DFT results

CsTl3Cd6Te8 [P-3m1], (02-21) surface by r2SCAN+rVV10 -> ionization potential (IP) 4.62 eV